Simulation summary

Compound, Space group, System, Method, Remark, Mean atomic volume [A^3/atom]
Si3C, "P3m1, no. 156", at 4.5 GPa, MEAM (force field), doubtful: it relaxed to a cell whose proportions differ from the given one's by over 8%, 14.5